SrGeSe2 (P21/c) by derived from HSE06, and from the study of doping limits (r2SCAN, against HSE06's band edges) => energy difference between the n-type and p-type doping limits 1.35 eV